formula & space group & system & theory & remark & specific surface energy [J/m^2] \\
\hline
(101) SrCdBiH surface & P4/nmm & - & r2SCAN+rVV10 & - & 0.63 \\
(010) CaMgO₂ surface & Pmmn & - & DFT-r2SCAN & - & 0.77 \\
(111) CaCuGe₂ surface & Cmcm & - & DFT-r2SCAN & - & 0.84 \\
CaBe2Se3 & Cc & (11-2) surface & DFT-r2SCAN & - & 0.43 \\
(213̄1) In₃Sn₁₀Bi₃ surface & P6̄2m & - & r2SCAN+rVV10 & perhaps lowered by a distortion & 0.43 \\
(011) Na₂HgPb surface & Cmcm & - & r2SCAN+rVV10 & - & 0.50 \\
CdGaSbS & Pca21 & (100) surface & DFT-r2SCAN & - & 0.40 \\
(210) In₄SbP₃ surface & P4̄3m & - & r2SCAN+rVV10 & - & 0.88 \\
NaCd4P3 & R-3m & (10-14) surface & r2SCAN+rVV10 & - & 0.56 \\
(150) LiHgI₃ surface & Cmc2₁ & - & r2SCAN+rVV10 & perhaps lowered by a distortion & 0.21 \\
(111) AgHgSF surface & Pmma & - & DFT-r2SCAN & - & 0.29 \\
(101) scheelite-type AgTcO₄ surface & - & - & DFT-r2SCAN & - & 0.27 \\